Calculations on Sc2InAl2N5 (space group Immm, orthorhombic) with DFT-PBE (remark: doubtful) yield a hole mass (harmonic mean over directions) of 0.512 m_e.
With DFT-r2SCAN, we obtain for ZrTiO4 (space group Pmmm) (+2% uniaxial strain along [001], other dimensions held) a hole mass (harmonic mean over directions) of 2.404 m_e, an energy relative to the unstrained cell of 5.808 meV/atom and a uniaxial stress, positive in tension of 8.191 GPa.
Calculations on Tl2Y2S3O (space group Pm, monoclinic) with MS2 yield a hole mass (harmonic mean over directions) of 0.449 m_e.
Calculations on cubic SrHfO3 (space group Pm-3m) with BLYP (remark: doubtful) yield a hole mass (harmonic mean over directions) of 1.341 m_e.